Simulation summary

Within r²SCAN, Y2MgRu5B2 (P4/mbm) is found to have a wavelength of the dip in R(λ) of 480 nm and a reflectance at the dip of 38 %.

Within r²SCAN, Pd5AuAl3 (P63/mcm) is found to have an intraband plasma frequency of 5.41 eV, a Fermi-surface rms average of v<sub>F</sub> of 6.92 ×10⁵ m/s, a λ × ρ<sub>0</sub> of 12.8 ×10⁻¹⁶ Ω m², an ω<sub>p</sub>,min of 4.84 eV, a largest principal plasma frequency of 5.67 eV and a ρλ product along the best axis of 12.0 ×10⁻¹⁶ Ω m².

Within r²SCAN, Sn<sub>2</sub>Ni<sub>4</sub>Y (I4/mcm) is found to have an interband part of Im ε(ω) at a photon energy of 0.5 eV of 49, an interband part of Im ε(ω) at a photon energy of 0.75 eV of 34, an interband part of Im ε(ω) at a photon energy of 1 eV of 25, an interband part of Im ε(ω) at a photon energy of 1.25 eV of 23, an interband part of Im ε(ω) at a photon energy of 1.5 eV of 21 and an interband part of Im ε(ω) at a photon energy of 2 eV of 14.

Within r2SCAN+rVV10, Ni<sub>3</sub>Sr<sub>2</sub> (P-3m1) (remark: metallic, and in good metals electrons carry most of the heat) is found to have a bulk-to-shear modulus ratio of 2.31, a compressional wave velocity of 3.74 km/s, a transverse elastic wave velocity v<sub>t</sub> of 1.96 km/s, a mean sound velocity v<sub>m</sub> of 2.19 km/s, a Debye characteristic temperature of 224 K and a κ<sub>L</sub>,min of 0.50 W/m-K.